bilayer of BiTeBr (Br-Bi-Te from the bottom) on BiTeBr (Te-Bi-Br from the bottom) in AbC BcA stacking, bottom-up stacking notation, uppercase anions
functional: rev-vdW-DF2
remark: not checked against measurements; sensitive to the choice of valence shells
energy relative to AbC AbC stacking: 2.98 meV per unit cell
interlayer spacing between the facing atomic planes: 2.968 Å

parallel bilayer of CdI2-type ZnCl2 midway between AbC AbC and AbC BcA stacking, bottom-up stacking notation, uppercase anions
functional: HSE06-D3(BJ) on r2SCAN+rVV10 geometries
remark: not checked against measurements; sensitive to the layer spacing, which this method didn't relax
energy relative to AbC AbC stacking: 10.62 meV per unit cell

a parallel bilayer of CdI2-type CaBr2 in AbC CaB stacking, sites lettered from the bottom, anions in capitals
functional: r2SCAN+rVV10
remark: not checked against measurements
energy relative to AbC AbC stacking: 60.97 meV per unit cell
interlayer spacing between the facing atomic planes: 3.897 Å

parallel bilayer of CdBr2 in AbC CaB stacking, bottom-up stacking notation, uppercase anions
functional: r2SCAN+rVV10
remark: not checked against measurements
energy relative to AbC AbC stacking: 61.28 meV per unit cell
interlayer spacing between the facing atomic planes: 3.860 Å

ZnCl2 (CdI2 type) on PtS2 as a parallel bilayer in the laterally shifted AbC BcA stacking, stacking listed bottom to top, anions in uppercase, layers strained to a common in-plane lattice constant
functional: rev-vdW-DF2
remark: not checked against measurements
energy relative to AbC AbC stacking: 1.47 meV per unit cell
interlayer spacing between the facing atomic planes: 3.069 Å
electrostatic potential step (vacuum above minus below): 142.6 mV
interlayer shear mode of rigid layers: 16.4 cm-1
interlayer breathing mode of rigid layers: 32.8 cm-1